With r2SCAN with independent particles and G0W0's gap, where absorption reaches 1 per μm, we obtain for Dy2S3 (Pnma) (gap: G0W0, wavelength: 589, thickness: 500) (remark: 0.55 eV above the gap) a photon energy at which the absorption coefficient reaches 1 μm⁻¹ of 2.47 eV. With HSE, we obtain for CsRbAl6Ge2Sb4 (Pm) a formation energy from the elements of -0.25 eV/atom. With r2SCAN+rVV10, we obtain for orthorhombic KAlO2(0 2 1) surface a γ_surf of 1.47 J/m². With r²SCAN, we obtain for Ga6ON5(0001) surface (R3m) (remark: may be polar) a γ_surf of 0.70 J/m². Calculations on Ba3Sb(0 0 1) surface (C2/m) with r2SCAN+rVV10 yield a γ_surf of 0.48 J/m². Calculations on Sr2Ni2Cu (P-3m1) with r²SCAN yield a formation energy from the elements of -0.05 eV/atom. Calculations on MoRuGe(1 0 0) surface (F-43m) with r2SCAN+rVV10 yield a γ_surf of 2.80 J/m². With r²SCAN, we obtain for Ca2YP2 (P-3m1) a formation energy from the elements of -1.35 eV/atom. Calculations on CuBeSe2 (I-42d) with GGA-PBEsol yield a modulus of elasticity in shear of 11 GPa and a Young's modulus E of 30 GPa. Calculations on Sr3Ta2O8 (C2/c) with r²SCAN yield a formation energy from the elements of -3.24 eV/atom. Calculations on LiSbO2 (P21/c) with r2SCAN+rVV10 yield a density ρ of 4.48 g/cm³, an energy relative to the most stable decomposition products of 8 meV/atom and a cohesive energy (E_coh) of 4.28 eV/atom. With HSE, we obtain for Sr2CdBi2 (Cmc2_1) (remark: without spin-orbit coupling) a calculated band gap Eg of 0.46 eV. With r²SCAN, we obtain for Ta2Si4O13 (P321) a density ρ of 3.67 g/cm³ and a cohesive energy (E_coh) of 6.72 eV/atom. With r²SCAN, we obtain for CsTlCl2 (Fm-3m) a density ρ of 5.29 g/cm³ and an energy relative to the most stable decomposition products of 28 meV/atom. Calculations on SrLuNiH5 (P2_1/m) with r²SCAN yield a density ρ of 6.29 g/cm³, an energy relative to the most stable decomposition products of 37 meV/atom and a cohesive energy (E_coh) of 3.37 eV/atom. With r2SCAN+rVV10, we obtain for InTe3 (Cmcm) a modulus of elasticity in shear of 15 GPa and a Young's modulus E of 39 GPa.